Simulation summary

Within HSE06, Rh2Zn (space group C2/m) is found to have a computed band gap of 0.00 eV.
Ge1 Si15 (space group P1, no. 1) was studied in HSE06, where its computed band gap equals 1.13 eV.
Within HSE06, Bi2 In3 S7 (space group Cmc2<sub>1</sub>, no. 36) is found to have a computed band gap of 0.00 eV.
Ca3 In1 N3 (space group P6<sub>3</sub>/m, no. 176) was studied in HSE06, where its computed band gap equals 1.45 eV.
Cd1 Np3 O12 Rb2 (space group C2/c, no. 15) was studied in HSE06, where its computed band gap equals 2.90 eV.
Mg14ZrBi (space group Amm2) was studied in r2SCAN, where its computed band gap equals 0.00 eV.
Th3GeSe2 (space group Immm) was studied in r²SCAN+rVV10, where its computed band gap equals 0.00 eV.
Cu1 Eu1 F1 Se1 (space group P4/nmm, no. 129) was studied in HSE06, where its computed band gap equals 2.03 eV.
Within HSE06, C1 Co1 Na1 O7 S1 (space group P1, no. 1) is found to have a computed band gap of 2.04 eV.
B2 In1 Nb1 O6 (space group Pmn2<sub>1</sub>, no. 31) was studied in GW (G0W0@r²SCAN), where its computed band gap equals 4.46 eV.
C8H5N4NaO4 (space group P-1) was studied in HSE06, where its computed band gap equals 2.43 eV.
Ga2 La1 Sc1 (space group Fm-3m, no. 225) was studied in r2SCAN, where its computed band gap equals 0.00 eV.